Within SevenNet-l3i5 (machine-learned potential), defect chalcopyrite zinc gallium telluride (space group No. 82) is found to have an E_form of -0.4 eV atom⁻¹.
lanthanum orthotantalate (space group No. 119) was studied in DFT-r2SCAN, where its E_form equals -3.4 eV atom⁻¹.